Simulation summary

PBEsol on r2SCAN geometries predicts that slip by 1/2[1-10] on (110) in TiN (space group Fm-3m) (under 3% compressive strain along the plane's normal, counting the work against that constant stress) (remark: not checked against measurements) has an unstable SFE with out-of-plane relaxation only of 2253 mJ/m². transition-state theory on r2SCAN+rVV10 predicts that the reaction O-[C4H12NSi]* + Ru(EtCp)2 → O-Ru(EtCp)* + [C4H12NSi]EtCp (Ru(EtCp)2 = bis(ethylcyclopentadienyl)ruthenium) at a full inhibitor layer of bis(dimethylamino)dimethylsilane (bound by SiMe2(NMe2)2 + H* → SiC4H12N* + C2H7N; 1.8 per nm²) on amorphous Al2O3 surface with an OH density of 7.2 nm⁻² (supercell area 1.11 nm², p_gas = 10 Pa) (remark: not checked against measurements; from a constrained structure, not a true saddle; one patch of a glass that a learned potential made; the slab has a lower form; with estimated vibrations) has a log10 A (s⁻¹), reaction from the adsorbed state, 250 °C of 11.9 and a log10 of the rate constant from the adsorbed state in s⁻¹ at 250 °C of -46.4. LAK on r2SCAN geometries predicts that an O atom (bonded to 2 In and 1 Ga; 3.91 Å from the defect) at interstitial H (charge -1; as H on metal; nearest metals In at 1.8 Å, Zn at 2.0 Å, Ga at 2.9 Å, Ga at 3.0 Å and Ga at 3.2 Å) in am-InGaZnO4 (remark: such values missed their lab check; a learned potential made the glass; usually not the lowest form at this charge; includes a lasting rearrangement of the glass) has a ¹⁷O quadrupole coupling C_Q (eQV_zz/h) of -4.86 MHz. r2SCAN molecular dynamics predicts that the recoil ejection of O from the surface of initially clean W(110) surface with O at a coverage of 4.7 × 10¹⁴ cm⁻² (outward normal impulse on the oxygen atom, bound to the surface via 3 tungsten neighbors and recessed 0.01 Å from the highest atom, 0.85 nm² simulation cell at 0 K) (remark: this method missed its lab check on differences between elements' cohesive energies; from the kinematics of one elastic head-on hit from behind, so not a sputtering threshold) has a binary-collision lower limit on the He ion energy needed for the threshold recoil of 11.8 eV, a binary-collision lower limit on the Ne ion energy needed for the threshold recoil of 7.67 eV, a binary-collision lower limit on the Ar ion energy needed for the threshold recoil of 9.27 eV, a binary-collision lower limit on the Kr ion energy needed for the threshold recoil of 14.1 eV, a binary-collision lower limit on the Xe ion energy needed for the threshold recoil of 19.5 eV and a threshold electron energy for knock-on ejection of 52.5 keV. r2SCAN+rVV10 predicts that zinc- and titanium-codoped wurtzite AlN, with 16.7% and 16.7% of cation sites occupied, respectively ((0001) film, ε_xx = ε_yy = +2%, single SQS cell (Al32Zn8Ti8N48)) (remark: this method missed its lab check) has a thickness-extensional coupling factor squared, k_t² of 14.9 %. DFT (r2SCAN) predicts that a S_{O} center in rock-salt magnesium monoxide (net spin moment: 0 μB for charge +4, 1 μB for charge +3) (remark: one charge is never the lowest (negative U); the spin is unsure; an unsure charge correction; one charge would lose its carrier to a band; this method missed its lab check) has an ε(+4/+3) − E_v of -0.26 eV and an E_c − ε(+4/+3) of 5.95 eV. ωB97M-V/C-PCM//B3LYP-D4 gives the wet-etch step in which aqueous HF2⁻ breaks the Si-O bond of the SiO2 cluster model Si(OH)3-OSiH3 (4 additional explicit water molecules, 1 M etchant, associative mechanism) (remark: this method missed its lab check) a ΔG of the reactant complex vs. separated reactants (25 °C) of 15.3 kJ mol⁻¹, a free energy of TS1 (Si–F formation with H transfer) relative to the isolated reactants at 25 °C of 55.6 kJ mol⁻¹, a Gibbs free energy change for forming the intermediate adduct from the separated reactants at 25 °C of 35.4 kJ mol⁻¹, a G(TS2) − G(separated reactants) for Si–O bond breaking with H transfer at 25 °C of 45.9 kJ mol⁻¹ and a ΔG(separated reactants → product complex) at 25 °C of 7.0 kJ mol⁻¹. optB88-vdW//r2SCAN+rVV10 gives HfCl4 adsorbed on a full inhibitor layer of butyltrihydroxysilane (bound by Si(nBu)(OH)3 + H* → SiC4H11O2* + H2O; 2.8 per nm²), less one molecule per cell, on amorphous SiO2 surface with an OH density of 4.1 nm⁻² (1.45 nm² periodic slab model) (remark: not checked against measurements; one patch of a glass that a learned potential made; the slab has a lower form) a molecular adsorption energy, E(surface + molecule) − E(surface) − E(molecule) of -1.70 eV. PBE0-D3(BJ)/SMD//B3LYP-D4 with 12 explicit outer waters gives the aqueous equilibrium [Zn(H2O)6]²⁺ + P2O7⁴⁻ ⇌ [Zn(P2O7)(H2O)4]²⁻ + 2 H2O (ligand, in any protonation state: pyrophosphate) (remark: the same calculation in ωB97M-V/SMD missed its lab check; the method's mean absolute error on like measurements is 2.2 log units) a log stability constant (log₁₀ K) at 25 °C of 13.2. PBE0-D3(BJ) predicts that gaseous GaFCl2 has a μ of 0.91 D, a HOMO level of -9.77 eV, a computed E_gap (HOMO-LUMO) of 7.57 eV, a ZPE correction to the electronic energy of 12.3 kJ mol⁻¹, a standard entropy S° at 298 K of 323 J/(mol K) and a harmonic frequency of the strongest IR band of 479 1/cm. DFT (r2SCAN) gives interstitial C next to interstitial O in 4H-SiC (space group P63mc) (4H polytype, charge 0, on the C site with 4 Si at 1.88 to 1.90 Å) (remark: such values missed their lab check; the frozen core may make Si's shifts 10 to 20% too large) an initial-state shift in Si 2p core-electron binding energy (ΔCEBE) from its perfect-crystal value, for a single atom 3.4 Å from the defect center of -0.35 eV. LAK on r2SCAN geometries gives the nearest metal to an H on metal at interstitial H (charge -1) in amorphous In-Zn oxide (In:Zn = 1:5) (remark: such values missed their lab check; a learned potential made the glass; most sites probably have a lower form) a site-averaged magnitude of the ⁶⁷Zn NMR quadrupolar coupling C_Q (8 such Zn sites) of 22.1 MHz, a lowest absolute value of C_Q(⁶⁷Zn) across 8 Zn-occupied sites of 8.1 MHz, a largest absolute ⁶⁷Zn quadrupole coupling constant C_Q among 8 sites occupied by Zn of 30.6 MHz and a standard deviation (1σ) of the magnitude of the ⁶⁷Zn quadrupolar coupling constant C_Q over 8 Zn sites of 7.9 MHz. r2SCAN+rVV10 predicts that a surface Si atom (bonded to H, Si and Ge, and to C of the adsorbate; level with the adsorbate-free surface's top heavy atom) beside reacted AlEt3 (split into C4H10Al (on Ge) and C2H5 (on Si)) on Si0.5Ge0.5(100)-(2×1), with one H on each dimer atom (coverage 0.82 per nm²) (remark: one random arrangement of the alloy; other products may be lower) has a d_Si-H of 1.50 Å, a Si–Si bond length of 2.35 Å, a d_Si-Ge of 2.40 Å and a surface–adsorbate Si–C bond length of 1.91 Å. HSE06 ΔSCF on r2SCAN+rVV10 geometries predicts that a C atom (in C2H3O2; bonded to 2 O and C) of reacted acetic acid (split into C2H3O2 (on Y) and H (on O)) on clean bixbyite Y2O3(111) surface (θ = 0.52 nm⁻²) (remark: its lab check passed, but had no case like this; other products may be lower; less sure, as electrons probably drifted into a level that the hole pulls down) has a BE(C 1s) relative to E_vac of the surface prior to adsorption (single-line experimental calibration) of 293.90 eV. RPBE//rev-vdW-DF2 gives the reaction CHNH* → CNH* + H* on N-terminated ε-TaN(10-11) (remark: not checked against measurements) an energy change of the surface reaction, each species adsorbed on its own of 0.33 eV. r2SCAN-D4/SMD//B3LYP-D4 gives the aqueous cleavage of the Si-C bond of Si(OH)F2-CH3 (a cluster model of a low-k organosilicate) by HF2⁻ (3 further explicit waters, etchant at 1 mol/L, associative path) (remark: this method missed its lab check; B3LYP-D4 and ωB97M-V disagree, so the saddle may be misplaced) an activation free energy at 25 °C (largest rise from the reactants or any earlier minimum) of 108.0 kJ mol⁻¹ and a log10 of the Eyring rate constant per bond (s⁻¹) at 25 °C and 1 M etchant of -6.1. RPBE on rescaled rev-vdW-DF2 geometries predicts that one iodine atom incorporated on the silicon sublattice in the outermost plane of the silicon-terminated (111) face of NiSi2 (iodine relaxes away from the ideal site) (remark: the same calculation in rev-vdW-DF2 missed its lab check on pure metals) has an E_sub (I from HI(g) − ½H2(g), Si to Si(s)) of -0.01 eV and an energy of segregation from the corresponding site 4.6 Å deep to this site (negative if favorable) of -4.37 eV. HSE06 on r2SCAN+rVV10 geometries gives tetragonal (P42/nmc) HfO2 with Ce on 6.25% of the cation sites (clamped to the polar phase's (111) plane at +2% biaxial strain, in its own lowest orientation, one quasi-random Hf30Ce2O64 cell) (remark: not checked against measurements; the tetragonal cell is distorted, and is tetragonal only on average) an offset of the highest occupied level from that of the polar Pca2_1 film, aligned at the anions of -0.06 eV and a conduction-band-minimum shift from the polar Pca21 film's value, anion-aligned of 0.03 eV. LAK on r2SCAN geometries predicts that an O atom (bonded to 2 In and 1 Zn; 3.45 Å from the defect) at an O vacancy (charge +2; the missing O was bonded to 3 In and 1 Zn; nearest metals In at 2.1 Å, Zn at 2.1 Å, In at 2.3 Å, In at 2.7 Å and In at 3.3 Å) in amorphous mixed oxide of indium, gallium and zinc in the atomic proportions 2:1:2 (remark: such values missed their lab check; a learned potential made the glass) has a ¹⁷O quadrupole coupling C_Q (eQV_zz/h) of 4.67 MHz. PBEsol + transition-state theory with r2SCAN vibrations predicts that the Al adatom on Al/Y-terminated D019 Al3Y(10-10) (bulk-terminated, minimum-surface-energy termination) (remark: the same calculation in r2SCAN missed its lab check on pure metals' adatoms) has a log10[D_d (cm²/s)] along [001] at T = 300 °C of -13.8, a log10 surface mass diffusivity δD [cm³/s], stoichiometric crystal, [001] direction, 100 °C of -31.6, a log10 surface mass diffusivity δD [cm³/s], stoichiometric crystal, [001] direction, 300 °C of -24.0 and a log10 surface mass diffusivity δD [cm³/s], stoichiometric crystal, [001] direction, 400 °C of -21.9. r2SCAN with semicore states gives an O atom (bonded to 2 In and 2 Zn at 1.99 to 2.20 Å) in amorphous mixed oxide of indium, gallium and zinc in the atomic proportions 5:1:3 (defect-free, melt-quenched sample 3) (remark: such values missed their lab check; a learned potential made the glass) a ¹⁷O quadrupole coupling C_Q (eQV_zz/h) of -1.63 MHz. r2SCAN+rVV10 predicts that the reaction Si-OH + H2 → Si-H + H2O of one molecule with one Si-OH bond in SiO2 glass with six Si atoms per OH group (represented by Si36O75H6) (minimum from a search over such bonds) (remark: this method missed its lab check on reaction energies; the glass is a bond-switching model) has a reaction energy (relative to the gas-phase molecule and pristine glass, by-product in the gas phase, negative if exothermic) of 1.03 eV. r2SCAN+rVV10//rev-vdW-DF2 predicts that the reaction Rh(cod)(Cp)* → Rh(Cp)* + cod* on Rh(111) precovered with 3.8 NH per nm² (1.57 nm² cell, cod: 1,5-cyclooctadiene) (remark: the same calculation in rev-vdW-DF2 missed its lab check on clean surfaces' barriers; the energy of spin polarization is rev-vdW-DF2's; DFT didn't follow the whole path; the slab's lower magnetic state isn't used; it binds differently on the clean surface; the clean surface's value is doubtful) has a transition-state destabilisation relative to the clean surface, both energies referenced to the gas (positive = less stable) of 0.75 eV. DFT (r2SCAN) gives ZrO2:Mn (Pca2₁, 9.38% cation-site substitution, 4.69% of O sites vacant for charge balance) (stress-free, single Zr29Mn3O61 special quasirandom structure, collective polarization reversal through the nonpolar tetragonal intermediate) (remark: not checked against measurements; a more distorted form of the stress-free polar phase is lower; probably an upper bound; an electronic state is unsure; the tetragonal structure is no minimum here, so the path may pass by others) a ΔE_sw (switching barrier) of 16.1 meV per formula unit.